First-principles data

Formula, Case, Functional, Remark, Result
MoCl5* → MoCl4* + Cl* on Mo(110) precovered with 5.3 CO/nm², periodic surface cell of 1.12 square nanometres, harmonic transition-state theory on r²SCAN+rVV10//rev-vdW-DF2, "the same calculation in rev-vdW-DF2 missed its lab check on clean surfaces' barriers; an adsorbed state may be short-lived; it may split as it lands; may be too fast, as any rise to the separated fragments isn't counted", log₁₀ of the forward rate constant kf (s⁻¹) at 200 °C 10.3; log₁₀ of the forward rate constant kf (s⁻¹) at 300 °C 10.7; log₁₀ of the forward rate constant kf (s⁻¹) at 400 °C 10.9
reaction Ir(Me-amd)(CO)2* → Ir(Me-amd)(CO)* + CO* on Ir(111) precovered with 7.4 Si per nm², "1.61 nm² cell, Me-amd: N,N'-dimethylacetamidinate", harmonic transition-state theory on RPBE//rev-vdW-DF2, "the surface itself rearranges; the barrier may be far too high, as the path may not begin at the reactant's lowest pose; may be too fast, as any rise to the separated fragments isn't counted", log₁₀ of the forward rate constant kf (s⁻¹) at 200 °C -3.2; log₁₀ of the forward rate constant kf (s⁻¹) at 300 °C -0.3; log₁₀ of the forward rate constant kf (s⁻¹) at 400 °C 1.8
reaction N2H4* → NH2NH* + H* on Ru(0001) precovered with 1.3 COD per nm², "1.59 nm² cell, cod: 1,5-cyclooctadiene", harmonic transition-state theory on RPBE//rev-vdW-DF2, -, "log₁₀ of the forward rate constant kf (s⁻¹) at 200 °C 6.3; log₁₀ of the forward rate constant kf (s⁻¹) at 300 °C 7.6; log₁₀ of the forward rate constant kf (s⁻¹) at 400 °C 8.5; log10 of the reverse rate constant in s⁻¹ at 300 °C, per site at unit coverages 1.6"
reaction Cu(hfac)(cod)* → Cu(CF3C(O)CC(CF3)O)(cod)* + H* on Al-terminated θ-CuAl2(001) precovered with 13.7 H per nm², "1.83 nm² cell, cod: 1,5-cyclooctadiene, hfac: hexafluoroacetylacetonate", harmonic transition-state theory on r²SCAN+rVV10//rev-vdW-DF2, "the same calculation in rev-vdW-DF2 missed its lab check on clean surfaces' barriers; the surface itself rearranges; the layer rearranges into a higher form than its reference, and a lower one may exist; an adsorbed state may be short-lived; it may split as it lands; may include a further rebuilding of the surface; may be too fast, as any rise to the separated fragments isn't counted", log₁₀ of the forward rate constant kf (s⁻¹) at 200 °C -23.1; log₁₀ of the forward rate constant kf (s⁻¹) at 300 °C -16.9; log₁₀ of the forward rate constant kf (s⁻¹) at 400 °C -12.5
elementary step Rh(CH2CHCH2)(CO)2* → Rh(CH2CHCH2)(CO)* + CO* on Rh(111) at an O precoverage of 7.9 nm⁻², periodic surface cell of 1.01 square nanometres, harmonic transition-state theory on RPBE//rev-vdW-DF2, "the layer rearranges into a higher form than its reference, and a lower one may exist; the saddle has no imaginary mode on a rigid slab; the search may have missed a lower arrangement of the layer; may be too fast, as any rise to the separated fragments isn't counted", log₁₀ of the forward rate constant kf (s⁻¹) at 200 °C 8.3; log₁₀ of the forward rate constant kf (s⁻¹) at 300 °C 9.1; log₁₀ of the forward rate constant kf (s⁻¹) at 400 °C 9.7
the reaction Ni(CO)4* → Ni(CO)3* + CO* on Ni/Si-terminated NiSi(111) precovered with 7.8 Ni per nm², 1.16 nm² cell, harmonic transition-state theory on rev-vdW-DF2, "this method missed its lab check on clean surfaces' barriers; an adsorbed state may be short-lived; it may split as it lands; the saddle is mainly another motion than the bond's breaking; may be too fast, as any rise to the separated fragments isn't counted", log₁₀ of the forward rate constant kf (s⁻¹) at 200 °C 11.8; log₁₀ of the forward rate constant kf (s⁻¹) at 300 °C 11.9; log₁₀ of the forward rate constant kf (s⁻¹) at 400 °C 12.0
CH2CH(CH2)O(a) → CH2CH(CH)O(a) + H(a) on the Pt(111) facet, -, harmonic transition-state theory on rev-vdW-DF2, this method missed its lab check on barriers, "log₁₀ of the forward rate constant kf (s⁻¹) at 200 °C 3.0; log₁₀ of the forward rate constant kf (s⁻¹) at 300 °C 4.8; log₁₀ of the forward rate constant kf (s⁻¹) at 400 °C 6.0; log10 of the reverse rate constant in s⁻¹ at 300 °C, per site at unit coverages 8.3"
bond-breaking step that turns adsorbed SiH2I into adsorbed SiH2 plus iodine adatom on Co/Si-terminated CoSi2(110), -, harmonic transition-state theory on optB88-vdW//rev-vdW-DF2, the same calculation in rev-vdW-DF2 missed its lab check on barriers, "log₁₀ of the forward rate constant kf (s⁻¹) at 200 °C 11.8; log₁₀ of the forward rate constant kf (s⁻¹) at 300 °C 11.9; log₁₀ of the forward rate constant kf (s⁻¹) at 400 °C 12.0; log10 of the reverse rate constant in s⁻¹ at 300 °C, per site at unit coverages 10.6"
reaction Zr(CH3)Cp2* → Zr(CH3)(Cp)* + (Cp)* on Al-terminated D023-ZrAl3(110), -, harmonic transition-state theory on rev-vdW-DF2, "this method missed its lab check on barriers; the barrier may be far too high, as the path may not begin at the reactant's lowest pose", "log₁₀ of the forward rate constant kf (s⁻¹) at 200 °C 5.0; log₁₀ of the forward rate constant kf (s⁻¹) at 300 °C 6.5; log₁₀ of the forward rate constant kf (s⁻¹) at 400 °C 7.5; log10 of the reverse rate constant in s⁻¹ at 300 °C, per site at unit coverages 2.4"
the reaction SiClF3* → SiClF2* + F* on Mo/Si-terminated tetragonal MoSi2(110), -, harmonic transition-state theory on r²SCAN+rVV10//rev-vdW-DF2, the same calculation in rev-vdW-DF2 missed its lab check on barriers; DFT didn't follow the whole path, "log₁₀ of the forward rate constant kf (s⁻¹) at 200 °C 5.7; log₁₀ of the forward rate constant kf (s⁻¹) at 300 °C 6.8; log₁₀ of the forward rate constant kf (s⁻¹) at 400 °C 7.7; log10 of the reverse rate constant in s⁻¹ at 300 °C, per site at unit coverages 2.8; log10 of the reaction probability per incident gas molecule at 300 °C -4.7"
SiClN(CH3)2* → N(CH3)2* + SiCl* on the Sc/Si-terminated ScSi(010) surface (lattice parameters c < a < b), -, harmonic transition-state theory on rev-vdW-DF2, this method missed its lab check on barriers; further bonds break past the saddle, log₁₀ of the forward rate constant kf (s⁻¹) at 200 °C 6.6; log₁₀ of the forward rate constant kf (s⁻¹) at 300 °C 7.7; log₁₀ of the forward rate constant kf (s⁻¹) at 400 °C 8.5
the reaction Al(CH3)F* → AlF* + CH3* on Al-terminated NiAl(100), -, harmonic transition-state theory on rev-vdW-DF2, this method missed its lab check on barriers, "log₁₀ of the forward rate constant kf (s⁻¹) at 200 °C 6.8; log₁₀ of the forward rate constant kf (s⁻¹) at 300 °C 7.8; log₁₀ of the forward rate constant kf (s⁻¹) at 400 °C 8.5; log10 of the reverse rate constant in s⁻¹ at 300 °C, per site at unit coverages 4.8"
the reaction Al(acac)I* → AlI* + acac* on Al-terminated Ni2Al3(10-11), acac: acetylacetonate, harmonic transition-state theory on optB88-vdW//rev-vdW-DF2, the same calculation in rev-vdW-DF2 missed its lab check on barriers, "log₁₀ of the forward rate constant kf (s⁻¹) at 200 °C 1.9; log₁₀ of the forward rate constant kf (s⁻¹) at 300 °C 4.0; log₁₀ of the forward rate constant kf (s⁻¹) at 400 °C 5.5; log10 of the reverse rate constant in s⁻¹ at 300 °C, per site at unit coverages 5.6"
the reaction AlH2* → AlH* + H* on Al/Ru-terminated RuAl(110), -, harmonic transition-state theory on optB88-vdW//rev-vdW-DF2, the same calculation in rev-vdW-DF2 missed its lab check on barriers, "log₁₀ of the forward rate constant kf (s⁻¹) at 200 °C 12.8; log₁₀ of the forward rate constant kf (s⁻¹) at 300 °C 12.9; log₁₀ of the forward rate constant kf (s⁻¹) at 400 °C 12.9; log10 of the reverse rate constant in s⁻¹ at 300 °C, per site at unit coverages 12.4"
the reaction Ti(CH3)Cl3* → Ti(CH2)Cl3* + H* on Al-terminated Al3Ti(110) precovered with 10.0 Cl per nm², 1.4 nm² cell, harmonic transition-state theory on optB88-vdW//rev-vdW-DF2, "the same calculation in rev-vdW-DF2 missed its lab check on clean surfaces' barriers; the surface itself rearranges; an adsorbed state may be short-lived; the layer has a lower arrangement that the search missed; the layer rearranges into a higher form than its reference, and a lower one may exist; may include a further rebuilding of the surface; a lower path may have been missed; may be too fast, as any rise to the separated fragments isn't counted", log₁₀ of the forward rate constant kf (s⁻¹) at 200 °C -11.7; log₁₀ of the forward rate constant kf (s⁻¹) at 300 °C -7.6; log₁₀ of the forward rate constant kf (s⁻¹) at 400 °C -4.8
reaction Ta((CH3)3CN)(N(CH3)2)3(NH3)* → Ta((CH3)3CN)(N(CH3)2)3(NH2)* + H* on N-terminated ε-TaN(10-11), -, harmonic transition-state theory on RPBE//rev-vdW-DF2, a pose with a barely broken bond is lower; further bonds break past the saddle, log₁₀ of the forward rate constant kf (s⁻¹) at 200 °C 9.6; log₁₀ of the forward rate constant kf (s⁻¹) at 300 °C 10.3; log₁₀ of the forward rate constant kf (s⁻¹) at 400 °C 10.7
reaction RhCl(CO)2* → RhCl(CO)* + CO* on Si-terminated MnP-type RhSi(011) (axes b < a < c) precovered with 20.2 Rh per nm², periodic surface cell of 1.58 square nanometres, harmonic transition-state theory on rev-vdW-DF2, "this method missed its lab check on clean surfaces' barriers; the surface itself rearranges; an adsorbed state may be short-lived; it may split as it lands; may be too fast, as any rise to the separated fragments isn't counted", log₁₀ of the forward rate constant kf (s⁻¹) at 200 °C 11.0; log₁₀ of the forward rate constant kf (s⁻¹) at 300 °C 11.3; log₁₀ of the forward rate constant kf (s⁻¹) at 400 °C 11.6
CHC* → C2* + H* on the Si/Ti-terminated C54-TiSi2(131) surface (lattice parameters a < b < c), -, harmonic transition-state theory on optB88-vdW//rev-vdW-DF2, the same calculation in rev-vdW-DF2 missed its lab check on barriers, "log₁₀ of the forward rate constant kf (s⁻¹) at 200 °C 3.7; log₁₀ of the forward rate constant kf (s⁻¹) at 300 °C 5.3; log₁₀ of the forward rate constant kf (s⁻¹) at 400 °C 6.5; log10 of the reverse rate constant in s⁻¹ at 300 °C, per site at unit coverages 6.2"
Ti(CH3)2* dissociation into Ti(CH3)* and CH3* on the Si/Ti-terminated Ti5Si3(0001) surface, -, harmonic transition-state theory on r²SCAN+rVV10//rev-vdW-DF2, "the same calculation in rev-vdW-DF2 missed its lab check on barriers; run without spin, with rev-vdW-DF2's change with spin added; the program warned about an electronic state", "log₁₀ of the forward rate constant kf (s⁻¹) at 200 °C 5.1; log₁₀ of the forward rate constant kf (s⁻¹) at 300 °C 6.4; log₁₀ of the forward rate constant kf (s⁻¹) at 400 °C 7.3; log10 of the reverse rate constant in s⁻¹ at 300 °C, per site at unit coverages 2.2"
Hf(NH)F3* + H* → Hf(NH)F2* + HF* on HfN(100) (Hf/N termination), -, harmonic transition-state theory on RPBE//rev-vdW-DF2, "freeing the products takes more than this barrier; a much lower path may exist; no saddle, and the path may rise further; a reactant or product has no intact minimum", "log₁₀(k1/s⁻¹), forward step, per site with θ = 1 for each adsorbed reactant, T = 200 °C -17.1; log₁₀(k1/s⁻¹), forward step, per site with θ = 1 for each adsorbed reactant, T = 300 °C -11.7; log₁₀(k1/s⁻¹), forward step, per site with θ = 1 for each adsorbed reactant, T = 400 °C -8.0"